First-principles data

LDA run on Ni2AsI in P-6m2, No. 187 finished: elastic constant C13 = 91.12 GPa, elastic constant C33 = 104.5 GPa, elastic constant C44 = 20.59 GPa, Poisson's ratio (Hill average) = 0.403, longitudinal speed of sound in a polycrystal = 4.137 km/s, transverse speed of sound in a polycrystal = 1.671 km/s